Calculated properties

At the r2SCAN+U level, FeSb2O6 (P4_2/mnm) shows a Fe 3d electron count per atom (filled states) of 6.1, an occupied Fe 3d band center relative to the Fermi level of -3.31 eV, a Sb 5s electron count per atom (filled states) of 0.7, an occupied Sb 5s band center relative to the Fermi level of -10.32 eV, a Sb 5p electron count per atom (filled states) of 1.1 and an occupied Sb 5p band center relative to the Fermi level of -6.89 eV. According to DFT-r2SCAN, CoRh5S8 (F-43m) has a Co 3d electron count per atom (filled states) of 7.5, a centroid of the occupied Co 3d PDOS (E_VBM = 0) of -2.60 eV, a Rh 4d electron count per atom (filled states) of 7.9, a centroid of the occupied Rh 4d PDOS (E_VBM = 0) of -3.00 eV, a S 3p electron count per atom (filled states) of 4.4 and a centroid of the occupied S 3p PDOS (E_VBM = 0) of -4.40 eV. According to r2SCAN+rVV10, C6H4S4 (P2_1/c) has a C 2p electron count per atom (filled states) of 3.1, a H 1s electron count per atom (filled states) of 0.6, a centroid of the occupied H 1s PDOS (E_VBM = 0) of -8.58 eV, a S 3p electron count per atom (filled states) of 3.9 and a centroid of the occupied S 3p PDOS (E_VBM = 0) of -5.37 eV. According to DFT-r2SCAN, Sr2UVS6 (P-1) has a U 6d electron count per atom (filled states) of 2.8, a U 5f electron count per atom (filled states) of 2.9, a centroid of the occupied U 5f PDOS (E_VBM = 0) of -1.29 eV, a V 3d electron count per atom (filled states) of 3.6, a centroid of the occupied V 3d PDOS (E_VBM = 0) of -2.15 eV and a S 3p electron count per atom (filled states) of 4.8. At the r2SCAN+rVV10 level, CsKSnTeSe2 (P-1) shows a Sn 5p electron count per atom (filled states) of 2.2, a Te 5s electron count per atom (filled states) of 1.8, a centroid of the occupied Te 5s PDOS (E_VBM = 0) of -10.34 eV, a Te 5p electron count per atom (filled states) of 4.5, a centroid of the occupied Te 5p PDOS (E_VBM = 0) of -1.68 eV and a Se 4p electron count per atom (filled states) of 4.9. At the DFT-r2SCAN level, Ca3(SeO3)2I2 (C2/c) shows a Se 4p electron count per atom (filled states) of 2.1, a centroid of the occupied Se 4p PDOS (E_VBM = 0) of -5.48 eV, an I 5p electron count per atom (filled states) of 5.7, a centroid of the occupied I 5p PDOS (E_VBM = 0) of -1.12 eV, an O 2p electron count per atom (filled states) of 5.0 and a centroid of the occupied O 2p PDOS (E_VBM = 0) of -3.32 eV. According to DFT-r2SCAN, Na2AmS3 (C2/m) has an Am 6d electron count per atom (filled states) of 2.3, an Am 5f electron count per atom (filled states) of 6.3, an occupied Am 5f band center relative to the Fermi level of -1.06 eV, a S 3p electron count per atom (filled states) of 4.7 and an occupied S 3p band center relative to the Fermi level of -1.90 eV. At the DFT-r2SCAN level, La4Pd3Al (Pmm2) shows an Al 3p electron count per atom (filled states) of 2.0 and an occupied Al 3p band center relative to the Fermi level of -1.58 eV.